Relaxed structures from a DFT study of Ta at the coincidence interface of Ir(111) with Ta-terminated WC-type TaN(0001)

They can include metastable forms and reference structures, such as a clean host or a free molecule. Learned potentials proposed many of the starting structures, and made any amorphous part.

A slab (Ir95N39Ta53, net moment 3.9 μB), relaxed in r2SCAN with the first 42 atoms held:
187
Lattice="10.8748 0 0 -5.4374 9.4178 0 0 0 34.94" pbc="T T F"
N 0.794 2.904 13.614
N 3.691 3.576 13.62
N -1.304 5.081 13.62
N 1.628 5.771 13.597
N 4.528 6.481 13.614
N -0.437 7.926 13.614
N 2.497 8.654 13.62
N 2.89 0.687 13.651
N 5.841 1.395 13.658
N 8.748 2.189 13.658
N 6.608 4.309 13.658
N -3.405 7.219 13.651
N 5.399 9.405 13.651
Ta 4.644 0.145 15.103
Ta 7.623 0.894 15.105
Ta -0.446 1.777 15.103
Ta 2.394 2.377 15.102
Ta 5.282 3.017 15.105
Ta 8.292 3.983 15.105
Ta 0.354 4.648 15.075
Ta 3.237 5.228 15.075
Ta 6.123 5.971 15.103
Ta -1.693 6.804 15.102
Ta 1.293 7.435 15.075
Ta 4.184 8.131 15.102
Ta -3.809 8.91 15.086
Ir 1.628 5.771 17.238
Ir 1.616 1.017 17.322
Ir 0.355 3.316 17.318
Ir 3.124 3.526 17.295
Ir -1.064 5.597 17.295
Ir 4.391 5.895 17.318
Ir 0.139 8.101 17.318
Ir 5.751 8.137 17.322
Ir -2.483 8.158 17.322
Ir 2.824 8.189 17.295
Ir 9.727 0.962 17.374
Ir 4.289 1.16 17.374
Ir 7.18 5.771 17.374
Ir 6.96 1.103 17.509
Ir 8.442 3.304 17.509
Ir 5.795 3.487 17.509
Ta 4.556 0.216 6.505
Ta 7.484 0.942 6.506
Ta -0.464 1.665 6.505
Ta 2.465 2.388 6.504
Ta 5.393 3.113 6.506
Ta 8.319 3.838 6.506
Ta 0.372 4.562 6.5
Ta 3.302 5.287 6.5
Ta 6.229 6.012 6.505
Ta -1.72 6.736 6.504
Ta 1.209 7.462 6.5
Ta 4.138 8.186 6.504
Ta -3.809 8.909 6.507
N 2.883 0.697 7.97
N 5.812 1.423 7.97
N 8.739 2.149 7.97
N 0.792 2.872 7.966
N 3.72 3.595 7.966
N 6.646 4.321 7.97
N -1.302 5.046 7.966
N 1.628 5.77 7.961
N 4.557 6.495 7.966
N -3.393 7.22 7.97
N -0.464 7.944 7.966
N 2.466 8.67 7.966
N 5.394 9.394 7.97
Ta 4.557 0.215 9.36
Ta 7.486 0.942 9.361
Ta -0.463 1.667 9.36
Ta 2.465 2.388 9.357
Ta 5.393 3.112 9.361
Ta 8.318 3.84 9.361
Ta 0.372 4.564 9.351
Ta 3.301 5.286 9.351
Ta 6.227 6.012 9.36
Ta -1.72 6.737 9.357
Ta 1.211 7.462 9.35
Ta 4.139 8.187 9.357
Ta -3.809 8.91 9.362
N 2.886 0.696 10.799
N 5.815 1.421 10.799
N 8.738 2.153 10.799
N 0.792 2.873 10.789
N 3.721 3.59 10.789
N 6.643 4.319 10.799
N -1.307 5.048 10.789
N 1.628 5.771 10.778
N 4.556 6.495 10.789
N -3.395 7.218 10.799
N -0.463 7.943 10.789
N 2.47 8.673 10.789
N 5.394 9.397 10.799
Ta 4.565 0.209 12.232
Ta 7.494 0.944 12.236
Ta -0.461 1.677 12.232
Ta 2.466 2.384 12.226
Ta 5.391 3.104 12.236
Ta 8.312 3.846 12.236
Ta 0.37 4.569 12.212
Ta 3.297 5.282 12.212
Ta 6.218 6.008 12.232
Ta -1.723 6.738 12.226
Ta 1.217 7.461 12.212
Ta 4.142 8.189 12.226
Ta -3.809 8.91 12.234
Ir 0.257 0.256 19.609
Ir 2.976 0.298 19.61
Ir 5.648 0.262 19.65
Ir 8.37 0.261 19.646
Ir 1.657 2.651 19.616
Ir 4.36 2.689 19.645
Ir -2.408 4.946 19.646
Ir 0.295 4.965 19.612
Ir 2.992 5.02 19.612
Ir 5.721 5.045 19.65
Ir -3.785 7.341 19.609
Ir -1.087 7.307 19.617
Ir 1.597 7.329 19.612
Ir 4.317 7.356 19.616
Ir -1.047 2.589 19.65
Ir 7.066 2.631 19.724
Ir 0.292 1.833 21.839
Ir 2.991 1.85 21.841
Ir -1.066 4.182 21.841
Ir 1.645 4.2 21.835
Ir 4.352 4.231 21.841
Ir 0.261 6.542 21.835
Ir -2.447 6.552 21.842
Ir 2.981 6.57 21.835
Ir 5.708 6.582 21.839
Ir -3.809 8.91 21.841
Ir -1.113 8.897 21.839
Ir 1.601 8.899 21.842
Ir 4.344 8.91 21.842
Ir 5.695 1.848 21.862
Ir 8.432 1.835 21.861
Ir 7.073 4.212 21.862
Ir 4.358 1.062 24.044
Ir 9.78 1.07 24.044
Ir 7.063 5.762 24.044
Ir 1.632 1.057 24.085
Ir 7.066 1.057 24.065
Ir 0.275 3.411 24.07
Ir 2.989 3.412 24.068
Ir 5.704 3.418 24.066
Ir 8.43 3.417 24.065
Ir -1.094 5.772 24.069
Ir 1.629 5.771 24.061
Ir 4.349 5.778 24.07
Ir -2.455 8.126 24.086
Ir 0.263 8.123 24.071
Ir 2.992 8.129 24.069
Ir 5.71 8.13 24.086
Ir 0.289 0.269 26.334
Ir 2.974 0.265 26.333
Ir 5.701 0.282 26.263
Ir 8.433 0.285 26.262
Ir -1.091 2.623 26.263
Ir 1.634 2.625 26.285
Ir 4.352 2.621 26.262
Ir 7.067 2.632 26.286
Ir -2.459 4.987 26.262
Ir 0.267 4.982 26.28
Ir 2.993 4.985 26.28
Ir 5.716 4.989 26.264
Ir -1.095 7.34 26.285
Ir 1.629 7.344 26.28
Ir 4.353 7.346 26.285
Ir -3.81 7.36 26.333
Ir 5.695 1.836 28.443
Ir 8.441 1.84 28.443
Ir 7.068 4.217 28.443
Ir 0.276 1.885 28.461
Ir 2.987 1.88 28.463
Ir -1.092 4.198 28.457
Ir 1.633 4.195 28.452
Ir 4.353 4.199 28.458
Ir -2.417 6.539 28.461
Ir 5.674 6.541 28.462
Ir 0.266 6.555 28.451
Ir 2.994 6.561 28.452
Ta -3.808 8.909 28.529
Ir -1.059 8.886 28.461
Ir 1.629 8.915 28.457
Ir 4.32 8.892 28.463

A slab (Ir96N39Ta53, net moment 0.1 μB), relaxed in r2SCAN with the first 42 atoms held:
188
Lattice="10.8748 0 0 -5.4374 9.4178 0 0 0 34.94" pbc="T T F"
N 0.794 2.904 13.614
N 3.691 3.576 13.62
N -1.304 5.081 13.62
N 1.628 5.771 13.597
N 4.528 6.481 13.614
N -0.437 7.926 13.614
N 2.497 8.654 13.62
N 2.89 0.687 13.651
N 5.841 1.395 13.658
N 8.748 2.189 13.658
N 6.608 4.309 13.658
N -3.405 7.219 13.651
N 5.399 9.405 13.651
Ta 4.644 0.145 15.103
Ta 7.623 0.894 15.105
Ta -0.446 1.777 15.103
Ta 2.394 2.377 15.102
Ta 5.282 3.017 15.105
Ta 8.292 3.983 15.105
Ta 0.354 4.648 15.075
Ta 3.237 5.228 15.075
Ta 6.123 5.971 15.103
Ta -1.693 6.804 15.102
Ta 1.293 7.435 15.075
Ta 4.184 8.131 15.102
Ta -3.809 8.91 15.086
Ir 1.628 5.771 17.238
Ir 1.616 1.017 17.322
Ir 0.355 3.316 17.318
Ir 3.124 3.526 17.295
Ir -1.064 5.597 17.295
Ir 4.391 5.895 17.318
Ir 0.139 8.101 17.318
Ir 5.751 8.137 17.322
Ir -2.483 8.158 17.322
Ir 2.824 8.189 17.295
Ir 9.727 0.962 17.374
Ir 4.289 1.16 17.374
Ir 7.18 5.771 17.374
Ir 6.96 1.103 17.509
Ir 8.442 3.304 17.509
Ir 5.795 3.487 17.509
Ta 9.156 0.459 4.527
Ta 4.551 0.21 6.503
Ta 7.448 0.951 6.529
Ta -0.438 1.692 6.529
Ta 2.461 2.389 6.5
Ta 5.395 3.11 6.502
Ta 8.312 3.865 6.482
Ta 0.369 4.571 6.497
Ta 3.304 5.29 6.496
Ta 6.238 6.011 6.503
Ta -1.719 6.737 6.504
Ta 1.19 7.443 6.476
Ta 4.149 8.15 6.527
Ta -3.783 8.902 6.483
N 2.888 0.693 7.961
N 5.78 1.433 7.979
N 8.736 2.156 7.961
N 0.817 2.894 7.974
N 3.72 3.595 7.96
N 6.648 4.328 7.962
N -1.306 5.05 7.96
N 1.621 5.769 7.953
N 4.564 6.462 7.975
N -3.388 7.221 7.963
N -0.465 7.939 7.96
N 2.461 8.665 7.956
N 5.401 9.392 7.96
Ta 1.212 7.463 9.346
Ta 4.556 0.214 9.362
Ta 7.484 0.943 9.367
Ta -0.461 1.668 9.366
Ta 2.467 2.388 9.357
Ta 5.392 3.113 9.362
Ta 8.319 3.839 9.356
Ta 0.372 4.566 9.352
Ta 3.301 5.284 9.351
Ta 6.229 6.011 9.362
Ta -1.72 6.737 9.359
Ta 4.139 8.185 9.363
Ta -3.81 8.91 9.357
N 2.885 0.695 10.797
N 5.814 1.421 10.8
N 8.738 2.154 10.798
N 0.793 2.874 10.79
N 3.721 3.59 10.787
N 6.644 4.319 10.798
N -1.308 5.048 10.789
N 1.627 5.772 10.776
N 4.556 6.494 10.79
N -3.395 7.22 10.798
N -0.463 7.943 10.789
N 2.47 8.672 10.788
N 5.394 9.396 10.797
Ta 4.565 0.209 12.232
Ta 7.494 0.944 12.236
Ta -0.461 1.677 12.232
Ta 2.466 2.384 12.226
Ta 5.391 3.104 12.236
Ta 8.312 3.846 12.236
Ta 0.37 4.57 12.213
Ta 3.297 5.282 12.213
Ta 6.218 6.008 12.232
Ta -1.723 6.738 12.227
Ta 1.217 7.46 12.212
Ta 4.142 8.189 12.227
Ta -3.809 8.91 12.233
Ir 0.256 0.257 19.609
Ir 2.977 0.299 19.609
Ir 8.369 0.262 19.647
Ir 1.657 2.651 19.619
Ir 4.362 2.689 19.647
Ir -2.409 4.945 19.648
Ir 0.296 4.965 19.613
Ir 2.992 5.02 19.614
Ir -3.784 7.34 19.609
Ir -1.087 7.307 19.62
Ir 1.597 7.329 19.614
Ir 4.317 7.356 19.619
Ir 5.65 0.264 19.651
Ir -1.049 2.591 19.651
Ir 7.066 2.631 19.712
Ir 5.722 5.043 19.651
Ir 0.289 1.834 21.839
Ir 2.995 1.851 21.842
Ir -1.069 4.182 21.845
Ir 1.645 4.2 21.836
Ir 4.355 4.228 21.845
Ir -2.447 6.55 21.842
Ir 0.261 6.544 21.836
Ir 2.983 6.57 21.836
Ir 5.711 6.579 21.839
Ir -3.808 8.91 21.831
Ir -1.11 8.901 21.84
Ir 1.603 8.903 21.846
Ir 4.342 8.913 21.843
Ir 5.696 1.848 21.861
Ir 8.432 1.836 21.861
Ir 7.075 4.212 21.861
Ir 1.632 1.061 24.075
Ir 4.345 1.056 24.072
Ir 7.066 1.059 24.069
Ir 9.793 1.062 24.072
Ir 0.276 3.416 24.067
Ir 2.991 3.417 24.066
Ir 5.706 3.42 24.069
Ir 8.431 3.417 24.068
Ir -1.089 5.769 24.066
Ir 1.629 5.771 24.057
Ir 4.346 5.776 24.067
Ir 7.064 5.777 24.071
Ir -2.45 8.125 24.076
Ir 0.268 8.121 24.067
Ir 2.988 8.127 24.066
Ir 5.708 8.128 24.075
Ir 0.273 0.278 26.282
Ir 2.99 0.276 26.281
Ir 5.708 0.275 26.278
Ir 8.428 0.278 26.276
Ir -1.086 2.632 26.278
Ir 1.634 2.633 26.279
Ir 4.349 2.631 26.276
Ir 7.068 2.633 26.276
Ir -2.448 4.987 26.276
Ir 0.273 4.986 26.276
Ir 2.99 4.988 26.276
Ir 5.707 4.989 26.278
Ir -3.808 7.342 26.281
Ir -1.089 7.338 26.279
Ir 1.629 7.34 26.276
Ir 4.347 7.343 26.279
Ir 5.709 1.846 28.448
Ir 8.428 1.847 28.448
Ir -1.087 4.2 28.448
Ir 1.634 4.201 28.448
Ir 4.351 4.202 28.448
Ir 7.069 4.202 28.448
Ir 0.271 6.554 28.448
Ir 2.99 6.558 28.448
Ir 1.63 8.911 28.448
Ir 0.273 1.849 28.451
Ir 2.993 1.846 28.452
Ir -2.449 6.555 28.451
Ir 5.707 6.557 28.451
Ir -3.807 8.911 28.453
Ir -1.087 8.909 28.451
Ir 4.35 8.914 28.452
